Computed values

According to r2SCAN + spin-orbit coupling + Boltzmann transport with a constant relaxation time, Ca5Ge3 [I4/mcm] (r2SCAN structure) (remark: the same calculation in r2SCAN missed its lab check on Hall coefficients for a constant mean free path; the structure isn't fully relaxed; its Fermi surface is small, so slight doping could change this greatly; a component's sign depends on the scattering that is assumed) has an ordinary Hall coefficient R0 at 295 K in a weak field parallel to a (negative for electron-like carriers) of -189 ×10⁻¹⁰ m³/C, a low-field ordinary Hall coeff. (295 K, B ∥ c, n-type negative) of -274 ×10⁻¹⁰ m³/C and an ordinary RH at 295 K (low-field limit, directional average, negative if electron-like) of -217 ×10⁻¹⁰ m³/C.
According to PBEsol + Boltzmann transport with a constant mean free path, LaRu3Si2 [#191] (r2SCAN-optimized geometry) (remark: the same calculation in r2SCAN missed its lab check; the mean Hall coefficient's sign depends on the scattering that is assumed; so anisotropic that a polycrystal's value can lie far from the mean) has an ordinary Hall coefficient R0 at 295 K in a weak field parallel to a (negative for electron-like carriers) of 1.23 ×10⁻¹⁰ m³/C, a low-field ordinary Hall coeff. (295 K, B ∥ c, n-type negative) of -11.9 ×10⁻¹⁰ m³/C and an ordinary RH at 295 K (low-field limit, directional average, negative if electron-like) of -3.15 ×10⁻¹⁰ m³/C.
At the r2SCAN + spin-orbit coupling + Boltzmann transport with a constant mean free path level, LaIr2As2 [#129] (r2SCAN-optimized geometry) (remark: the same calculation in r2SCAN missed its lab check) shows an ordinary Hall coefficient R0 at 295 K in a weak field parallel to a (negative for electron-like carriers) of 1.40 ×10⁻¹⁰ m³/C, a low-field ordinary Hall coeff. (295 K, B ∥ c, n-type negative) of 5.22 ×10⁻¹⁰ m³/C and an ordinary RH at 295 K (low-field limit, directional average, negative if electron-like) of 2.67 ×10⁻¹⁰ m³/C.
According to r2SCAN + spin-orbit coupling + Boltzmann transport with a constant relaxation time, Li7Pb2 [P-3m1] (r2SCAN structure) (remark: the same calculation in r2SCAN missed its lab check on Hall coefficients for a constant mean free path; so anisotropic that a polycrystal's value can lie far from the mean) has an ordinary Hall coefficient R0 at 295 K in a weak field parallel to a (negative for electron-like carriers) of 2.71 ×10⁻¹⁰ m³/C, a low-field ordinary Hall coeff. (295 K, B ∥ c, n-type negative) of 9.15 ×10⁻¹⁰ m³/C and an ordinary RH at 295 K (low-field limit, directional average, negative if electron-like) of 4.86 ×10⁻¹⁰ m³/C.
According to LAK + Boltzmann transport with a constant relaxation time, ScAu2 [#139] (r2SCAN-optimized geometry) (remark: the same calculation in r2SCAN missed its lab check on Hall coefficients for a constant mean free path; the mean Hall coefficient's sign depends on the scattering that is assumed) has an ordinary Hall coefficient R0 at 295 K in a weak field parallel to a (negative for electron-like carriers) of -3.46 ×10⁻¹⁰ m³/C, a low-field ordinary Hall coeff. (295 K, B ∥ c, n-type negative) of 1.52 ×10⁻¹⁰ m³/C and an ordinary RH at 295 K (low-field limit, directional average, negative if electron-like) of -1.80 ×10⁻¹⁰ m³/C.
According to r2SCAN + Boltzmann transport with a constant mean free path, BaPt2Cd4 [P42/mnm] (r2SCAN structure) (remark: this method missed its lab check; the bands' parts of the mean Hall coefficient nearly cancel, so unequal scattering could change even its sign) has an ordinary Hall coefficient R0 at 295 K in a weak field parallel to a (negative for electron-like carriers) of 0.919 ×10⁻¹⁰ m³/C, a low-field ordinary Hall coeff. (295 K, B ∥ c, n-type negative) of 0.278 ×10⁻¹⁰ m³/C and an ordinary RH at 295 K (low-field limit, directional average, negative if electron-like) of 0.706 ×10⁻¹⁰ m³/C.
According to LAK + Boltzmann transport with a constant mean free path, Au2Be [#139] (r2SCAN-optimized geometry) (remark: the same calculation in r2SCAN missed its lab check; the mean Hall coefficient's sign depends on the scattering that is assumed) has an ordinary Hall coefficient R0 at 295 K in a weak field parallel to a (negative for electron-like carriers) of -0.543 ×10⁻¹⁰ m³/C, a low-field ordinary Hall coeff. (295 K, B ∥ c, n-type negative) of 0.162 ×10⁻¹⁰ m³/C and an ordinary RH at 295 K (low-field limit, directional average, negative if electron-like) of -0.308 ×10⁻¹⁰ m³/C.
According to HSE06 + Boltzmann transport with a constant relaxation time, YNi2B2 [#15] (r2SCAN-relaxed structure, b < c < a) (remark: the same calculation in r2SCAN missed its lab check on Hall coefficients for a constant mean free path; so anisotropic that a polycrystal's value can lie far from the mean) has an ordinary RH at 295 K (low-field limit, directional average, negative if electron-like) of 1.37 ×10⁻¹⁰ m³/C.